Computed values

At the DFT (LDA) level, Zr3S5Te (space group P31m) shows a calculated band-gap energy of 0.6 eV. According to HISS+SOC, Be$_2$ZnTe$_3$ (space group Cc) has a calculated band-gap energy of 2.7 eV. At the DFT (PBEsol) level, V$_2$Al$_3$ (space group P4$_1$32) shows a calculated band-gap energy of 0.0 eV. At the vdW-DF2 level, W2Mo2RuRhCo10 (space group Imm2) shows a calculated band-gap energy of 0.0 eV. At the TM level, a BaMg$_3$(110) slab (space group Fm$\bar{3}$m) (22.0-Å-thick slab) shows a calculated band-gap energy of 0.0 eV. According to DFT (r2SCAN), a thin (11$\bar{2}$0)-oriented layer of Ru$_2$Co$_2$NiAl$_5$ (ca. 8 Å thick, in the ordered crystal's own setting, outermost Al sites occupied by Ga) has a calculated band-gap energy of 0.0 eV. At the WC level, the (110) surface of VNi2Al3 (space group P4/mmm) (3.9 Å film) shows a calculated band-gap energy of 0.0 eV. At the HSE03 level, a La$_3$NTeSe(110) slab (space group P2$_1$/m) (3.8-Å-thick slab) (remark: doubtful: the gap is so narrow that the bands may be crossed or inverted) shows a calculated band-gap energy of 0.0 eV.